DFT results

| formula | symmetry | measured | theory | remark | result |
|---|---|---|---|---|---|
| La2Ag3Al | No. 8 | - | r2SCAN | metallic, and in good metals electrons carry most of the heat | carrier thermal conductivity at 300 K according to the Wiedemann–Franz law 9.8 W/(m·K); Pugh's ductility index (B/G) 3.33; longitudinal sound velocity vL 3.50 km/s; shear-wave speed cs 1.62 km/s; average sound velocity 1.83 km/s; Debye temperature TD 188 K; amorphous limit of the lattice thermal conductivity 0.45 W/(m·K) |
| La2Pd3Al2 | Cmcm | - | r2SCAN | metallic, and in good metals electrons carry most of the heat | carrier thermal conductivity at 300 K according to the Wiedemann–Franz law 14 W/(m·K); Pugh's ductility index (B/G) 4.69; longitudinal sound velocity vL 3.97 km/s; shear-wave speed cs 1.62 km/s; average sound velocity 1.83 km/s; Debye temperature TD 196 K; amorphous limit of the lattice thermal conductivity 0.52 W/(m·K) |
| Ca2NiPtN | No. 123 | - | r2SCAN | metallic, and in good metals electrons carry most of the heat | Wiedemann–Franz estimate of the electron thermal conductivity in PBEsol at 300 K 120 W/(m·K); Pugh's ductility index (B/G) 1.85; longitudinal sound velocity vL 4.90 km/s; shear-wave speed cs 2.75 km/s; average sound velocity 3.06 km/s; Debye temperature TD 352 K; amorphous limit of the lattice thermal conductivity 0.86 W/(m·K) |
| Ir2ZnSn2 | No. 164 | - | r2SCAN | metallic, and in good metals electrons carry most of the heat | carrier thermal conductivity at 300 K according to the Wiedemann–Franz law 46 W/(m·K); Pugh's ductility index (B/G) 2.74; longitudinal sound velocity vL 4.33 km/s; shear-wave speed cs 2.15 km/s; average sound velocity 2.41 km/s; Debye temperature TD 273 K; amorphous limit of the lattice thermal conductivity 0.70 W/(m·K) |
| SrCuSi | No. 187 | - | r2SCAN | metallic, and in good metals electrons carry most of the heat | carrier thermal conductivity at 300 K according to the Wiedemann–Franz law 41 W/(m·K); Pugh's ductility index (B/G) 2.13; longitudinal sound velocity vL 4.82 km/s; shear-wave speed cs 2.59 km/s; average sound velocity 2.89 km/s; Debye temperature TD 305 K; amorphous limit of the lattice thermal conductivity 0.70 W/(m·K) |
| ordered Hf0.25Zr0.75N | No. 166 | - | r2SCAN | metallic, and in good metals electrons carry most of the heat | carrier thermal conductivity at 300 K according to the Wiedemann–Franz law 43 W/(m·K); Pugh's ductility index (B/G) 1.67; longitudinal sound velocity vL 7.38 km/s; shear-wave speed cs 4.26 km/s; average sound velocity 4.73 km/s; Debye temperature TD 616 K; amorphous limit of the lattice thermal conductivity 1.7 W/(m·K) |
| Y5Zr3N8 | No. 166 | - | r2SCAN | metallic, and in good metals electrons carry most of the heat | carrier thermal conductivity at 300 K according to the Wiedemann–Franz law 49 W/(m·K); Pugh's ductility index (B/G) 1.37; longitudinal sound velocity vL 7.93 km/s; shear-wave speed cs 4.82 km/s; average sound velocity 5.32 km/s; Debye temperature TD 666 K; amorphous limit of the lattice thermal conductivity 1.7 W/(m·K) |
| Y2HfN3 | No. 164 | - | r2SCAN | metallic, and in good metals electrons carry most of the heat | carrier thermal conductivity at 300 K according to the Wiedemann–Franz law 47 W/(m·K); Pugh's ductility index (B/G) 1.36; longitudinal sound velocity vL 7.02 km/s; shear-wave speed cs 4.28 km/s; average sound velocity 4.73 km/s; Debye temperature TD 592 K; amorphous limit of the lattice thermal conductivity 1.5 W/(m·K) |
| V7Ge | No. 200 | - | r2SCAN | metallic, and in good metals electrons carry most of the heat | carrier thermal conductivity at 300 K according to the Wiedemann–Franz law 8.0 W/(m·K); Pugh's ductility index (B/G) 2.11; longitudinal sound velocity vL 6.88 km/s; shear-wave speed cs 3.71 km/s; average sound velocity 4.14 km/s; Debye temperature TD 520 K; amorphous limit of the lattice thermal conductivity 1.4 W/(m·K) |
| Dy2MgSi2 | No. 127 | - | r2SCAN | metallic, and in good metals electrons carry most of the heat | carrier thermal conductivity at 300 K according to the Wiedemann–Franz law 20 W/(m·K); Pugh's ductility index (B/G) 1.27; longitudinal sound velocity vL 5.22 km/s; shear-wave speed cs 3.23 km/s; average sound velocity 3.56 km/s; Debye temperature TD 381 K; amorphous limit of the lattice thermal conductivity 0.84 W/(m·K) |
| SrGa2 | P6/mmm | - | r2SCAN | metallic, and in good metals electrons carry most of the heat | carrier thermal conductivity at 300 K according to the Wiedemann–Franz law 27 W/(m·K); Pugh's ductility index (B/G) 1.29; longitudinal sound velocity vL 4.44 km/s; shear-wave speed cs 2.74 km/s; average sound velocity 3.02 km/s; Debye temperature TD 305 K; amorphous limit of the lattice thermal conductivity 0.63 W/(m·K) |
| TaNb2C2 | No. 166 | - | r2SCAN | metallic, and in good metals electrons carry most of the heat | carrier thermal conductivity at 300 K according to the Wiedemann–Franz law 45 W/(m·K); Pugh's ductility index (B/G) 1.79; longitudinal sound velocity vL 6.77 km/s; shear-wave speed cs 3.83 km/s; average sound velocity 4.26 km/s; Debye temperature TD 541 K; amorphous limit of the lattice thermal conductivity 1.5 W/(m·K) |
| Heusler ScCu2Ga | No. 225 | - | r2SCAN | metallic, and in good metals electrons carry most of the heat | carrier thermal conductivity at 300 K according to the Wiedemann–Franz law 42 W/(m·K); Pugh's ductility index (B/G) 2.60; longitudinal sound velocity vL 5.09 km/s; shear-wave speed cs 2.57 km/s; average sound velocity 2.88 km/s; Debye temperature TD 352 K; amorphous limit of the lattice thermal conductivity 0.96 W/(m·K) |
| WMo5 | No. 12 | - | r2SCAN | metallic, and in good metals electrons carry most of the heat | carrier thermal conductivity at 300 K according to the Wiedemann–Franz law 130 W/(m·K); Pugh's ductility index (B/G) 2.11; longitudinal sound velocity vL 6.26 km/s; shear-wave speed cs 3.37 km/s; average sound velocity 3.77 km/s; Debye temperature TD 448 K; amorphous limit of the lattice thermal conductivity 1.2 W/(m·K) |
| beta-tungsten monoboride | - | WB (I41/amd): Debye temperature = 391 K (calorimetric, low-temperature specific heat) | r2SCAN | metallic, and in good metals electrons carry most of the heat | carrier thermal conductivity at 300 K according to the Wiedemann–Franz law 56 W/(m·K); Pugh's ductility index (B/G) 1.73; longitudinal sound velocity vL 6.40 km/s; shear-wave speed cs 3.66 km/s; average sound velocity 4.06 km/s; Debye temperature TD 555 K; amorphous limit of the lattice thermal conductivity 1.6 W/(m·K) |
| L12 LiAu3 | - | - | r2SCAN | metallic, and in good metals electrons carry most of the heat | carrier thermal conductivity at 300 K according to the Wiedemann–Franz law 91 W/(m·K); Pugh's ductility index (B/G) 4.83; longitudinal sound velocity vL 3.09 km/s; shear-wave speed cs 1.24 km/s; average sound velocity 1.41 km/s; Debye temperature TD 165 K; amorphous limit of the lattice thermal conductivity 0.48 W/(m·K) |
| LaIrAs | No. 109 | - | r2SCAN | metallic, and in good metals electrons carry most of the heat | carrier thermal conductivity at 300 K according to the Wiedemann–Franz law 6.6 W/(m·K); Pugh's ductility index (B/G) 3.51; longitudinal sound velocity vL 4.12 km/s; shear-wave speed cs 1.87 km/s; average sound velocity 2.11 km/s; Debye temperature TD 224 K; amorphous limit of the lattice thermal conductivity 0.55 W/(m·K) |
| SmGaSb2 | No. 20 | - | r2SCAN+rVV10 | metallic, and in good metals electrons carry most of the heat | electronic thermal conductivity at 300 K from the Wiedemann–Franz law (r2SCAN) 18 W/(m·K); Pugh's ductility index (B/G) 1.71; longitudinal sound velocity vL 4.06 km/s; shear-wave speed cs 2.33 km/s; average sound velocity 2.58 km/s; Debye temperature TD 260 K; amorphous limit of the lattice thermal conductivity 0.55 W/(m·K) |
| Y2N | No. 166 | - | r2SCAN+rVV10 | metallic, and in good metals electrons carry most of the heat | electronic thermal conductivity at 300 K from the Wiedemann–Franz law (r2SCAN) 16 W/(m·K); Pugh's ductility index (B/G) 2.61; longitudinal sound velocity vL 4.94 km/s; shear-wave speed cs 2.49 km/s; average sound velocity 2.79 km/s; Debye temperature TD 301 K; amorphous limit of the lattice thermal conductivity 0.73 W/(m·K) |
| BaCa3Pd | No. 221 | - | r2SCAN | metallic, and in good metals electrons carry most of the heat | carrier thermal conductivity at 300 K according to the Wiedemann–Franz law 17 W/(m·K); Pugh's ductility index (B/G) 2.07; longitudinal sound velocity vL 3.58 km/s; shear-wave speed cs 1.94 km/s; average sound velocity 2.17 km/s; Debye temperature TD 190 K; amorphous limit of the lattice thermal conductivity 0.36 W/(m·K) |
| Sc4HfN4 | No. 166 | - | r2SCAN | metallic, and in good metals electrons carry most of the heat | carrier thermal conductivity at 300 K according to the Wiedemann–Franz law 26 W/(m·K); Pugh's ductility index (B/G) 1.72; longitudinal sound velocity vL 7.03 km/s; shear-wave speed cs 4.02 km/s; average sound velocity 4.47 km/s; Debye temperature TD 567 K; amorphous limit of the lattice thermal conductivity 1.5 W/(m·K) |
| V3N2 | No. 167 | - | r2SCAN | metallic, and in good metals electrons carry most of the heat | carrier thermal conductivity at 300 K according to the Wiedemann–Franz law 13 W/(m·K); Pugh's ductility index (B/G) 2.19; longitudinal sound velocity vL 8.83 km/s; shear-wave speed cs 4.71 km/s; average sound velocity 5.26 km/s; Debye temperature TD 734 K; amorphous limit of the lattice thermal conductivity 2.2 W/(m·K) |
| Sc3Ru2Pt | No. 123 | - | r2SCAN | metallic, and in good metals electrons carry most of the heat | carrier thermal conductivity at 300 K according to the Wiedemann–Franz law 110 W/(m·K); Pugh's ductility index (B/G) 2.32; longitudinal sound velocity vL 5.23 km/s; shear-wave speed cs 2.74 km/s; average sound velocity 3.06 km/s; Debye temperature TD 357 K; amorphous limit of the lattice thermal conductivity 0.91 W/(m·K) |
| LaMg2Pd2 | No. 139 | - | r2SCAN | metallic, and in good metals electrons carry most of the heat | carrier thermal conductivity at 300 K according to the Wiedemann–Franz law 52 W/(m·K); Pugh's ductility index (B/G) 3.90; longitudinal sound velocity vL 4.01 km/s; shear-wave speed cs 1.75 km/s; average sound velocity 1.98 km/s; Debye temperature TD 212 K; amorphous limit of the lattice thermal conductivity 0.54 W/(m·K) |